| formula | case | functional | remark | result |
|---|---|---|---|---|
| clean C54 TiSi2(001) surface | surface Ti atom (bonded to 8 Si, and to 5 C of the adsorbate; 0.5 Å above the adsorbate-free surface's top heavy atom) beside reacted Pt(MeCp)Me3 (split into C3H9Pt (on Si and Ti) and C6H7 (on Ti)), coverage 0.64 per nm² | PBEsol ΔSCF on r²SCAN+rVV10 geometries | its lab check passed, but had no case like this; the thin slab distorts; the surface is metastable, as it has a lower form; other products may be lower | E_B(Ti 2p3/2) − E_B(substrate Ti 2p3/2) 0.88 eV |
| the reaction N2H4* + Cl* → NH2NH* + HCl* on Mo/N-terminated β-Mo2N(001) | - | rev-vdW-DF2 | this method missed its lab check; a lower minimum lies just before the saddle; no saddle, and the path may rise further | energy of the highest point on the proposed path relative to the reactants adsorbed separately 1.53 eV |
| reaction C5H6* → C5H5* + H* on the Ru(0001) surface | - | harmonic transition-state theory on r²SCAN+rVV10//rev-vdW-DF2 | the same calculation in rev-vdW-DF2 missed its lab check on barriers | log10 of the rate constant of the forward reaction in s⁻¹ at 200 °C 11.3; log10 of the rate constant of the forward reaction in s⁻¹ at 300 °C 11.7; log10 of the rate constant of the forward reaction in s⁻¹ at 400 °C 12.0; log10(k_rev/s⁻¹) at 300 °C, per site at unit coverages 3.9; log10 of the reactive sticking probability at 300 °C 0.0 |
| additional Zn atom in carbon-doped oxide (SiCOH) with one methyl per Si atom | charge 0, mean over cells' lowest sites | HSE06 on r²SCAN geometries | not checked against measurements; the glass is a bond-switching model | solution energy (atomic Zn reference) 0.17 eV |